An O atom (bonded to 1 In, 1 Ga and 2 Zn; 3.02 Å from the defect) at interstitial H (charge -1; as H on metal; nearest metals Zn at 1.8 Å, In at 1.9 Å, Zn at 2.5 Å, Ga at 2.8 Å and In at 3.1 Å) in low-density a-InGaZnO4 model with ρ = 5.53 g·cm⁻³ was studied in HSE06 on r2SCAN geometries (remark: such values missed their lab check; a learned potential made the glass; usually not the lowest form at this charge), where its quadrupole coupling C_Q of ¹⁷O equals -2.35 MHz.